Simulation summary

compound & space group & case & method & remark & result \\
\hline
zinc-blende ZnS & - & under biaxial strain of +1% in the (111) plane & MS-PBEl & doubtful: the pseudopotential, basis or grid may have caused an error & energy relative to the unstrained cell 2.322 meV/atom; mean in-plane stress, positive in tension 1.852 GPa \\
Be1 Hg4 Se5 & I$\bar{4}$ & biaxially strained by +2% in the (001) plane, cell otherwise fixed & PBEsol & - & energy relative to the unstrained cell 7.170 meV/atom; mean in-plane stress, positive in tension 2.128 GPa \\
zinc-blende AlP & F-43m & +1.5% biaxial strain in the (111) plane & WC & - & energy relative to the unstrained cell 5.238 meV/atom; mean in-plane stress, positive in tension 2.671 GPa \\
I1 Li1 O3 & P6$_{3}$ & under biaxial strain of +0.8% in the (0001) plane & SCAN+rVV10 & - & energy relative to the unstrained cell 0.731 meV/atom; mean in-plane stress, positive in tension 0.966 GPa \\
BaLuO6I & P312 & +1% biaxial strain in the (0001) plane & r2SCAN & - & energy relative to the unstrained cell 2.236 meV/atom; mean in-plane stress, positive in tension 2.159 GPa \\
ilmenite CdSnO$_{3}$ & R$\bar{3}$ & -0.75% strain applied along the [11$\bar{2}$0] axis & PBEsol & - & energy relative to the unstrained cell 0.377 meV/atom; uniaxial stress, positive in tension -1.229 GPa \\
Cu2InAlSe4 & I-4 & +1.5% biaxial strain in the (001) plane, other dimensions held & LDA & - & energy relative to the unstrained cell 4.433 meV/atom; mean in-plane stress, positive in tension 2.236 GPa \\
ordered Mg$_{0.4}$Cd$_{0.6}$S & R3m & under biaxial strain of -0.75% in the (0001) plane & AM05 & - & energy relative to the unstrained cell 0.854 meV/atom; mean in-plane stress, positive in tension -0.744 GPa \\